Computed values

PBE0-D3(BJ)/SMD//B3LYP-D4 predicts that the CH3C(O)OOH + GeHF2(SiH3) reaction yielding CH3COOH + GeF2(OH)(SiH3) in water (solutes in molecular (undissociated) form, 1 M in pure water, implicit solvation only) (remark: checked against only a few measurements) has a Gibbs energy of reaction at 25 °C of -378.0 kJ/mol.